First-principles data

compound; symmetry; system; method; result
Ti3MoCo2; No. 123; (101) facet, t_film = 8.6 Å; HSE06 hybrid DFT; E_vac − E_F 3.97 eV
Sr2IrPtSi2; P-4m2; -; GGA-PBEsol; atomic volume 23.0 Å³/atom